DFT results

YInTe2 in R-3m by HSE06, on the structure from r²SCAN+rVV10, of the electrons alone, at long wavelengths => HSE06 birefringence 0.241, HSE06 refractive index 3.160